{"formula": "CaGeTe2", "sg": "R-3m", "xc": "M06-2X", "calculated band gap [eV]": 4.19}